ordered Ba<sub>1.5</sub>Ca<sub>0.5</sub>Pt (C2/m, #12) / r2SCAN+rVV10 / product of resistivity and electron mean free path along the least favourable axis: 59.7 ×10⁻¹⁶ Ω m²
CdCa<sub>2</sub>BaBr<sub>8</sub> (P2/m, #10) / r2SCAN+rVV10 / ΔE<sub>f</sub>: -1.98 eV atom⁻¹
Zn<sub>5</sub>Au<sub>3</sub>Mn (P6<sub>3</sub>/mcm, #193) / r²SCAN / principal component of the electric field gradient at the manganese site: -2.54 ×10²¹ V/m² / electric field gradient asymmetry η at the manganese nucleus: 0.09 / magnitude of C<sub>Q</sub>(Mn): 20.3 MHz / max. NQR freq. (Mn): 6.08 MHz
PtS<sub>4</sub>F (P-1, #2) / r2SCAN+rVV10 shifted to the HSE06 gap / n(0): 2.49 / optical dielectric constant: 6.18 / index of refraction at 589 nm: 2.70 / long-wavelength Δn: 0.715 / birefringence value (Δn) at λ = 589 nm: 0.926 / V-number: 7.6
Ca2AuAl7 (P-4m2) / r²SCAN / interband contribution to ε<sub>2</sub> at 3 eV: 17 / interband contribution to ε<sub>2</sub> at 5 eV: 4.8
MnNiSe<sub>4</sub> (P2/m, #10) / r2SCAN+rVV10 / magnitude of C<sub>Q</sub>(Mn): 9.59 MHz / max. NQR freq. (Mn): 2.64 MHz
CaN<sub>2</sub>Br<sub>2</sub> (C2/m, #12) / r2SCAN+rVV10 shifted to the HSE06 gap / principal refractive index at 589 nm (axis inclined 31° to c): 1.61 / refractive index along the b axis at 589 nm: 1.64 / refractive index at 589 nm for light polarized at 21° to a: 1.69
Ba2CaSb2 (P21/c) / r2SCAN+rVV10 / ΔE<sub>f</sub>: -1.28 eV atom⁻¹